Calculated properties

Compound & Symmetry & Method & Magnetic moment [μB/atom] \\
\hline
PbTeBr6 & R-3 & r2SCAN+rVV10 & 0.0 \\
Li3Sc4Pd3 & P4/mmm & PBE & 0.0 \\
Rb5Au3S4 & C2 & r2SCAN+rVV10 & 0.0 \\
Cu2Mg5F12 & C2/m & r2SCAN+rVV10 & 0.0 \\
RbLu2ScO5 & P3m1 & r2SCAN+rVV10 & 0.0 \\
RbLi3BeO3 & Cmmm & r2SCAN & 0.0 \\
Ca2Al2(B2O5)(BO3)2 & C2/c & r2SCAN & 0.0 \\
BaP2N4 & P-62m & r2SCAN & 0.0 \\